compound  system  method  remark  shortest bond from adsorbate Si to surface Si [Å]  shortest bond from adsorbate Si to surface Nb [Å]  shortest bond from adsorbate H to surface Nb [Å]  longest Si-H bond length within the adsorbate [Å]  Si-I bond length within the adsorbate [Å]
adsorbed SiH2I on the silicon-terminated (10-12) surface of NbSi2 already bearing 3.9 N(CH3)2 per square nanometer  1.53 nm² cell  rev-vdW-DF2  the layer rearranges into a higher form than its reference, and a lower one may exist  2.53  2.57  1.87  1.88  2.59